Computed values

At the DFT (r2SCAN) level, B at the symmetric tilt GB in hcp Ru with boundary plane (101̄2) and tilt axis [12̄10] (1.46 solute atoms per nm²) (remark: this method missed its lab check) shows a ΔE_seg of the lowest-energy segregation site vs. the most stable bulk Ru site (negative = favourable) of -0.96 eV.